First-principles data

When SrZnGa<sub>2</sub>Sn(100) surface (Imm2, No. 44) (4.5 Å thin film) is calculated with r²SCAN+SOC, the workfunction is 3.9 eV. When Zr2MoGe2 (P4/mbm) is calculated with r2SCAN meta-GGA, the density is 7.877 g/cc, the mean NN distance is 2.625 Å, the cell parameter a is 6.828 Å, the c lattice constant is 3.831 Å and the mean Zr–neighbor distance (6 nearest neighbors) is 2.791 Å.